Computed values

We ran SevenNet-0 (machine-learned potential) on ScAlO3 (scandium aluminate) in I4/mcm and found that its lowest zone-center optical phonon frequency (negative if imaginary) is -274.3 cm-1. When Ge3C in P3m1 is calculated with GGA-PBEsol, the lowest zone-center optical phonon frequency (negative if imaginary) is 64.16 cm-1.